DFT results

When carbon in an interstitial position (C_i) in aluminium nitride (charge +4, atom: N with 1 C at 1.38 Å and 3 Al at 1.96 to 2.09 Å, 1.4 Å from the defect) is calculated with PBEsol ΔSCF on r2SCAN geometries (remark: such values missed their lab check), the N 1s core-level shift relative to the perfect crystal is 4.01 eV.
When an N atom (in C2H6N; bonded to 2 C, and to 2 Mo of the surface) of reacted Mo(NtBu)2(NMe2)2 (split into C10H24MoN3 (on Mo) and C2H6N (on Mo)) on bare Mo(110) (coverage 0.65 per nm²) is calculated with PBEsol ΔSCF on r2SCAN+rVV10 geometries (remark: not checked against measurements; other products may be lower), the core-level N 1s binding-energy shift (relative to N bonded to 2 C and Mo in gaseous Mo(NtBu)2(NMe2)2, after adding the adsorbate-free surface's work function) is 0.15 eV.
When an N atom (in C6H18HfN3; bonded to 2 C and Hf; one of 3 alike) of the adsorbed product of the step O-H* + HfCp(NMe2)3 → O-Hf(NMe2)3* + CpH on α-cristobalite SiO2(101) surface with 4.9 single silanol groups per nm² (coverage 0.61 per nm²) is calculated with PBEsol ΔSCF on r2SCAN+rVV10 geometries (remark: not checked against measurements; the product may have lower forms), the N 1s core-level shift relative to N bonded to 2 C and one Hf in gas-phase CpHf(NMe2)3 is 0.12 eV.
We ran PBEsol ΔSCF on r2SCAN+rVV10 geometries on an N atom (bonded to 2 C and Hf) of intact adsorbed Hf(NMe2)4 on bare Ru(0001) (coverage 0.99 per nm²) (remark: not checked against measurements; the hole is probably overscreened in this small cell; a charge-transfer final state, so the main line may lie higher) and found that its N 1s core-electron binding energy shift (ΔCEBE) from N attached to 2 C and one Hf in an isolated Hf(NMe2)4 molecule after adding the work function of the surface without adsorbate is 0.17 eV.